First-principles data

OFR2 predicts that the (100) face of tetragonal Ga₂Zn₂Sc in I4/mmm, #139 (t_film = 7.8 Å) (remark: doubtful) has a density of states within about 0.2 eV of the Fermi energy of 0.629 states/eV per atom.

r2SCAN meta-GGA gives monoclinic Mg₂BN₂Br in C2/c, #15 a volume per atom of 15.4 Å³/atom.

PET-MAD-S 1.6+D3(BJ) (machine-learned potential) predicts that the (100) face of tetragonal AuCuCs₂Cl₂Br₄ in I4/mmm, #139 (t_film = 3.7 Å) has a γ_surf of 0.26 J/m2.

HSE06 hybrid DFT predicts that rhombohedral RhSrBaGe in R3m, #160 has a density of states within about 0.4 eV of the Fermi energy of 0.774 states/eV per atom.